A two-dimensional (2D) nanosheet of CaPb2O2Cl2 was studied in r²SCAN, where its calculated widest DOS gap near the Fermi level EF equals 3.586 eV and its calculated HOMO-LUMO energy gap ΔEHL equals 3.586 eV.
A neutral ruthenium monovacancy in HfRu3C in Pm-3m, cubic (40-atom cell) was studied in HSE, where its N(E) within ~0.4 eV of EF equals 0.216 states/eV per atom.
Within HISS+SOC, a (010) slab of Pb4SnS4Se in Imm2, orthorhombic (5.9 Å film) is found to have a calculated VBM–CBM gap of 1.83 eV.
Within r²SCAN, I substituting for S in Hf2S in P63/mmc (1 in 8) is found to have a cell length a of 3.388 Å, a c of 11.93 Å, an average distance from the dopant site to its 6 nearest neighbors of 2.811 Å and a relative change in mean atomic volume of 2.594 %.
A neutral Te vacancy (site 3 of 7) in Ge2Sb4STe7 in Cm (42-atom cell, from the pure elements) was studied in rVV10, where its formation energy equals 1.38 eV.
Within HSE, a (110) slab of inverse Heusler Fe2CoGe (4.0 Å film) (remark: doubtful) is found to have a N(E) within ~0.2 eV of EF of 0.194 states/eV per atom and a spin polarization around the Fermi energy of -5.54 %.
Within GGA-PBEsol, Al2Se2Te in Immm, orthorhombic is found to have a cell length a of 3.736 Å, a lattice constant b of 5.206 Å, a c of 12.11 Å, a density of 4.787 g/cm3, a mean NN distance of 2.565 Å and a mean Al–neighbor distance (6 nearest neighbors) of 2.635 Å.
Within HSE, a (001) slab of Ta6WC7 in C2/m, monoclinic (13.9 Å film) (remark: doubtful: it includes the strain energy of another functional's geometry) is found to have an E_surf of 2.40 J/m2.